Simulation summary

r²SCAN + spin-orbit coupling gives monoclinic C<sub>12</sub>H<sub>9</sub>Br<sub>2</sub>O<sub>4</sub>P in #7 a spin-orbit-induced spin splitting in the valence band of 0.00 meV, a spin-splitting parameter α of the valence band of 0.09 eV Å and a conduction-band spin splitting of 4 meV.